Simulation summary

Compound; Case; Functional; Zero phonon line (electron capture at charge 0) [eV]; Relaxation energy (electron capture at charge 0) [eV]; Mean phonon energy (electron capture at charge 0) [meV]; Lower bound on the Huang Rhys factor (electron capture at charge 0); Classical barrier to nonradiative capture (electron capture at charge 0) [eV]; Emission peak if radiative (electron capture at charge 0) [eV]
fibrous red phosphorus; C on a lattice site, 2i Wyckoff site with reduced coordinates (0.04, 0.1, 0.35); r²SCAN+rVV10 with HSE06 band edges; 1.30; 0.28; 47; 5.8; 0.96; 1.03